We ran PBEsol on monoclinic VCuBr<sub>2</sub>F [P2/m, monoclinic] and found that its magnetic moment is 0.0 μ_B/atom.